Al2SnSi3O11 in P1, no. 1 was studied in r2SCAN+D3(BJ), where its E_form equals -2.8 eV atom⁻¹. CaTaNO2 in P4mm, no. 99 was studied in SevenNet-0+D3(BJ) (machine-learned potential) (remark: doubtful: it relaxed to a cell whose proportions differ from the given one's by over 8%), where its atomic volume equals 13 Å^3/atom. CsLiGeF6 in P312, no. 149 was studied in HSE06 hybrid DFT, where its calculated E_gap equals 8.5 eV. Within PET-OMAD-S (machine-learned potential), C3Si2 in Imm2, no. 44 (remark: without LO-TO splitting) is found to have a highest optical phonon frequency at Γ of 984 1/cm.